At the r2SCAN+rVV10 level, a surface Al atom (bonded to 5 O, and to Cl of the adsorbate; 0.3 Å below the adsorbate-free surface's top heavy atom) beside intact adsorbed SiMe3Cl on pristine (1-102) facet of α-phase Al2O3 (adsorbate coverage of 0.82 per nm²) (remark: at best metastable, as a reacted form is lower) shows a shortest bond length Al-O of 1.79 Å, a longest bond length Al-O of 2.01 Å and a bond length Al-Cl (to the adsorbate) of 2.49 Å.